First-principles data

compound  space group  system  theory  remark  result
In2V2O7  Cm  -  r²SCAN+U and HSE06  signs depend on the cell's orientation  piezoelectric modulus e11 1.01 C/m²; piezoelectric modulus e12 0.21 C/m²; piezoelectric modulus e13 0.72 C/m²; piezoelectric modulus e15 -0.52 C/m²; piezoelectric modulus e24 0.11 C/m²; piezoelectric modulus e26 0.05 C/m²
Ag1 Au1 Ba1 Ge1 Se4  C2, monoclinic  holes  HSE06+SOC  -  thermopower at 600 K for a doping level of 1e+18 cm⁻³ 459 μV K⁻¹; thermopower at 600 K for a doping level of 1e+19 cm⁻³ 265 μV K⁻¹; thermopower at 600 K for a doping level of 1e+20 cm⁻³ 101 μV K⁻¹
TiSi2O6  C2/c  holes  HSE06+SOC  -  thermopower at 600 K for a doping level of 1e+18 cm⁻³ 746 μV K⁻¹; thermopower at 600 K for a doping level of 1e+19 cm⁻³ 547 μV K⁻¹; thermopower at 600 K for a doping level of 1e+20 cm⁻³ 349 μV K⁻¹; thermopower at 600 K for a doping level of 1e+21 cm⁻³ 157 μV K⁻¹
H2 Mn2 O6 S1  C2/c, monoclinic  temperature: 300 K  r²SCAN+U  -  frequency at 50% cumulative lattice thermal conductivity 60 cm⁻¹; frequency at 90% cumulative lattice thermal conductivity 171 cm⁻¹
ordered Mg0.5Cd0.5S  R3m, rhombohedral  holes  HSE06+SOC  -  thermopower at 600 K for a doping level of 1e+18 cm⁻³ 682 μV K⁻¹; thermopower at 600 K for a doping level of 1e+19 cm⁻³ 484 μV K⁻¹; thermopower at 600 K for a doping level of 1e+20 cm⁻³ 290 μV K⁻¹; thermopower at 600 K for a doping level of 1e+21 cm⁻³ 116 μV K⁻¹
BiPdTeO6  P-31c  -  r²SCAN and HSE06  -  ε_s 22.3
ZnMnCr4S8  F-43m  at 300 K  DFT (r2SCAN)  -  frequency at 50% cumulative lattice thermal conductivity 62 cm⁻¹; frequency at 90% cumulative lattice thermal conductivity 146 cm⁻¹
As1 Na1 Zn1  P4/nmm, tetragonal  -  r²SCAN+SOC  The undoped crystal's own electrons and holes change the coefficient by 10 μV/K or more up to 10¹⁸ per cm³ at 900 K, and the second set's often at heavier doping and lower temperature too. Those values hang on the gap, and on giving electrons and holes the same relaxation time. r2SCAN usually makes a gap too narrow  undoped thermopower at 600 K with ∇T along a -239 μV K⁻¹; undoped thermopower at 900 K with ∇T along a -154 μV K⁻¹; intrinsic Seebeck coefficient along the c axis at 600 K 241 μV K⁻¹; intrinsic Seebeck coefficient along the c axis at 900 K -81 μV K⁻¹
B4 Ce1 Cl1 H2 O8  Cc, monoclinic  -  r²SCAN+U  -  percentage change in lattice constant a for a volume change of 1% 0.25; percent change in lattice parameter b per 1% change in volume 0.23; percentage lattice strain Δc/c at 1% volume dilatation 0.50
Li1 Rh1 S2  P-3m1, trigonal  -  DFT (r2SCAN)  without LO-TO splitting  highest Γ-point phonon frequency 324 cm⁻¹
In1 O4 Ta1  Pnc2, orthorhombic  -  DFT (r2SCAN)  -  high-frequency dielectric constant 4.56; ionic dielectric constant ε_ion 14.1; refractive index n 2.14; double refraction 0.078; optical reflectivity at photon energies below E_g 0.131; electronic polarizability 9.42 Å³ per formula unit
ordered W0.25Mo0.75  Fm-3m, cubic  -  DFT (r2SCAN)  -  resistivity ρ at 300 K 6.5 uOhm cm